With r2SCAN, quasi-harmonic to first order, we obtain for MgN4Ti3 (space group Cmmm) a mean linear thermal expansion coefficient at 300 K from r2SCAN of 8.0 ppm/K, a r²SCAN mean coefficient of linear thermal expansion (CLTE) between 300 and 1000 K of 9.76 ppm/K, a r2SCAN Grüneisen parameter γ at 300 K of 1.90 and a (∂P/∂T)_V at 300 K (r2SCAN) of 6.01 MPa/K.
With r2SCAN, quasi-harmonic to first order, we obtain for chalcopyrite ZnSiAs2 (space group I-42d) a mean linear thermal expansion coefficient at 300 K from r2SCAN of 6.51 ppm/K, a r²SCAN mean coefficient of linear thermal expansion (CLTE) between 300 and 1000 K of 7.2 ppm/K, a r2SCAN Grüneisen parameter γ at 300 K of 0.86 and a (∂P/∂T)_V at 300 K (r2SCAN) of 1.48 MPa/K.
With r2SCAN, quasi-harmonic to first order, we obtain for LaP2Rh2 (space group P4/nmm) a mean linear thermal expansion coefficient at 300 K from r2SCAN of 10.7 ppm/K, a r²SCAN mean coefficient of linear thermal expansion (CLTE) between 300 and 1000 K of 11.5 ppm/K, a r2SCAN Grüneisen parameter γ at 300 K of 2.20 and a (∂P/∂T)_V at 300 K (r2SCAN) of 5.00 MPa/K.
Calculations on BiIr2Sm5 (space group I4/mcm) with r2SCAN, quasi-harmonic to first order yield a mean linear thermal expansion coefficient at 300 K from r2SCAN of 14.51 ppm/K, a r²SCAN mean coefficient of linear thermal expansion (CLTE) between 300 and 1000 K of 15.1 ppm/K, a r2SCAN Grüneisen parameter γ at 300 K of 1.61 and a (∂P/∂T)_V at 300 K (r2SCAN) of 2.46 MPa/K.
Calculations on CaFe2O4-type BaGd2O4 with r2SCAN, quasi-harmonic to first order yield a mean linear thermal expansion coefficient at 300 K from r2SCAN of 10.1 ppm/K, a r²SCAN mean coefficient of linear thermal expansion (CLTE) between 300 and 1000 K of 11.01 ppm/K, a r2SCAN Grüneisen parameter γ at 300 K of 1.55 and a (∂P/∂T)_V at 300 K (r2SCAN) of 3.45 MPa/K.
With r2SCAN, quasi-harmonic to first order, we obtain for AcAlO3 (space group Pm-3m) a mean linear thermal expansion coefficient at 300 K from r2SCAN of 9.1 ppm/K, a r²SCAN mean coefficient of linear thermal expansion (CLTE) between 300 and 1000 K of 10.6 ppm/K, a r2SCAN Grüneisen parameter γ at 300 K of 1.97 and a (∂P/∂T)_V at 300 K (r2SCAN) of 5.41 MPa/K.
With r2SCAN, quasi-harmonic to first order, we obtain for spinel Cu2GeO4 a mean linear thermal expansion coefficient at 300 K from r2SCAN of 8.7 ppm/K, a r²SCAN mean coefficient of linear thermal expansion (CLTE) between 300 and 1000 K of 9.4 ppm/K, a r2SCAN Grüneisen parameter γ at 300 K of 0.59 and a (∂P/∂T)_V at 300 K (r2SCAN) of 1.71 MPa/K.
With r2SCAN, quasi-harmonic to first order, we obtain for Zr3Ni6Al2 (space group Im-3m) a mean linear thermal expansion coefficient at 300 K from r2SCAN of 10.5 ppm/K, a r²SCAN mean coefficient of linear thermal expansion (CLTE) between 300 and 1000 K of 11.4 ppm/K, a r2SCAN Grüneisen parameter γ at 300 K of 1.76 and a (∂P/∂T)_V at 300 K (r2SCAN) of 4.80 MPa/K.
With r2SCAN, quasi-harmonic to first order, we obtain for beta-Al2TiO5 (space group Cmcm) a mean linear thermal expansion coefficient at 300 K from r2SCAN of 7.0 ppm/K, a r²SCAN mean coefficient of linear thermal expansion (CLTE) between 300 and 1000 K of 8.8 ppm/K, a r2SCAN Grüneisen parameter γ at 300 K of 1.47 and a (∂P/∂T)_V at 300 K (r2SCAN) of 4.05 MPa/K. In experiments on it, the linear thermal expansion coefficient is 1 10⁻⁶/K (303 to 873 K, technical ceramic, not fully dense).
Calculations on C15 CaNi2 with r2SCAN, quasi-harmonic to first order yield a mean linear thermal expansion coefficient at 300 K from r2SCAN of 14.79 ppm/K, a r²SCAN mean coefficient of linear thermal expansion (CLTE) between 300 and 1000 K of 15.4 ppm/K, a r2SCAN Grüneisen parameter γ at 300 K of 1.63 and a (∂P/∂T)_V at 300 K (r2SCAN) of 4.30 MPa/K.
With r2SCAN, quasi-harmonic to first order, we obtain for Ag3F6Zn (space group P2_1/c) a mean linear thermal expansion coefficient at 300 K from r2SCAN of 13.9 ppm/K, a r²SCAN mean coefficient of linear thermal expansion (CLTE) between 300 and 1000 K of 15.1 ppm/K, a r2SCAN Grüneisen parameter γ at 300 K of 1.02 and a (∂P/∂T)_V at 300 K (r2SCAN) of 2.89 MPa/K.
Calculations on ordered Ge0.125Si0.875 (space group P-43m) with r2SCAN, quasi-harmonic to first order yield a mean linear thermal expansion coefficient at 300 K from r2SCAN of 3.37 ppm/K, a r²SCAN mean coefficient of linear thermal expansion (CLTE) between 300 and 1000 K of 4.4 ppm/K, a r2SCAN Grüneisen parameter γ at 300 K of 0.57 and a (∂P/∂T)_V at 300 K (r2SCAN) of 0.93 MPa/K.
With r2SCAN, quasi-harmonic to first order, we obtain for MnNbPd6 (space group P4/mmm) a mean linear thermal expansion coefficient at 300 K from r2SCAN of 11.25 ppm/K, a r²SCAN mean coefficient of linear thermal expansion (CLTE) between 300 and 1000 K of 11.6 ppm/K, a r2SCAN Grüneisen parameter γ at 300 K of 2.30 and a (∂P/∂T)_V at 300 K (r2SCAN) of 6.07 MPa/K.
With r2SCAN, quasi-harmonic to first order, we obtain for Cr23C6-type Al3B6Co20 a mean linear thermal expansion coefficient at 300 K from r2SCAN of 12.33 ppm/K, a r²SCAN mean coefficient of linear thermal expansion (CLTE) between 300 and 1000 K of 14.1 ppm/K, a r2SCAN Grüneisen parameter γ at 300 K of 2.19 and a (∂P/∂T)_V at 300 K (r2SCAN) of 8.06 MPa/K.
Calculations on NiSi3Y (space group Cmmm) with r2SCAN, quasi-harmonic to first order yield a mean linear thermal expansion coefficient at 300 K from r2SCAN of 9.3 ppm/K, a r²SCAN mean coefficient of linear thermal expansion (CLTE) between 300 and 1000 K of 10.18 ppm/K, a r2SCAN Grüneisen parameter γ at 300 K of 1.53 and a (∂P/∂T)_V at 300 K (r2SCAN) of 3.43 MPa/K.
With r2SCAN, quasi-harmonic to first order, we obtain for Li4PbO4 (space group Cmcm) a mean linear thermal expansion coefficient at 300 K from r2SCAN of 14.7 ppm/K, a r2SCAN Grüneisen parameter γ at 300 K of 1.05, a (∂P/∂T)_V at 300 K (r2SCAN) of 2.95 MPa/K, a r2SCAN lattice thermal expansion coefficient (1/a)(da/dT) at 300 K of 9.4 ppm/K, a linear thermal expansion coefficient along the b axis at 300 K (r2SCAN) of 28.6 ppm/K and a r²SCAN linear thermal expansion coefficient αc at 300 K of 6.1 ppm/K.
Calculations on Nb2O4Sr (space group Pbcm) with r2SCAN, quasi-harmonic to first order yield a mean linear thermal expansion coefficient at 300 K from r2SCAN of 6.2 ppm/K, a r²SCAN mean coefficient of linear thermal expansion (CLTE) between 300 and 1000 K of 7.3 ppm/K, a r2SCAN Grüneisen parameter γ at 300 K of 1.22 and a (∂P/∂T)_V at 300 K (r2SCAN) of 2.87 MPa/K.
Calculations on La2InTe (space group Cmcm) with r2SCAN, quasi-harmonic to first order yield a mean linear thermal expansion coefficient at 300 K from r2SCAN of 11.5 ppm/K, a r²SCAN mean coefficient of linear thermal expansion (CLTE) between 300 and 1000 K of 11.8 ppm/K, a r2SCAN Grüneisen parameter γ at 300 K of 1.48 and a (∂P/∂T)_V at 300 K (r2SCAN) of 1.81 MPa/K.
With r2SCAN, quasi-harmonic to first order, we obtain for AlCuFe (space group P4/nmm) a mean linear thermal expansion coefficient at 300 K from r2SCAN of 13.6 ppm/K, a r²SCAN mean coefficient of linear thermal expansion (CLTE) between 300 and 1000 K of 14.6 ppm/K, a r2SCAN Grüneisen parameter γ at 300 K of 1.83 and a (∂P/∂T)_V at 300 K (r2SCAN) of 5.62 MPa/K.